{"compound": "WRu4Al3", "space_group": "I4/mmm, tetragonal", "method": "r2SCAN", "free-carrier plasma frequency [eV]": 4.01, "root-mean-square Fermi velocity [×10⁵ m/s]": 5.68, "electrical resistivity times electron MFP [×10⁻¹⁶ Ω m²]": 18.9, "lowest Drude plasma frequency [eV]": 3.31, "max. plasma freq. [eV]": 4.32, "electrical resistivity times electron mean free path (ρ·λ) for transport along the best axis [×10⁻¹⁶ Ω m²]": 17.7}